## oxygen interstitial (O_i) in a-In-Ga-Zn-O with In:Ga:Zn = 3:2:1, site mean
HSE06 (relaxed in HSE06) + transition-state theory with r²SCAN prefactors results
remark: a learned potential made the glass; not checked against measurements; it may sooner change its charge at most sites; a lower hop is often missed
log10 k_hop, O-O bond passing to a different O pair via the lowest barrier, k in s⁻¹, q = 0, 100 °C: -6.2
log10 k_hop, O-O bond passing to a different O pair via the lowest barrier, k in s⁻¹, q = 0, 250 °C: -0.7
log10 k_hop, O-O bond passing to a different O pair via the lowest barrier, k in s⁻¹, q = 0, 400 °C: 2.4

## hydrogen interstitial (H_i) in a-In-Ga-Zn-O with In:Ga:Zn = 2:3:1, site mean
r²SCAN + transition-state theory results
remark: a learned potential made the glass; not checked against measurements; in r2SCAN it would probably ionise first at some sites
log10 of the hop rate (s⁻¹) for the lowest-barrier H jump between metal atoms, charge state -1, 100 °C: 1.3